Calculated properties

With r2SCAN+rVV10, we obtain for a hole trapped by its own lattice distortion in GeSeS (space group P21/c) (remark: no self-trapped carrier was found) a trapping energy of 0.00 eV.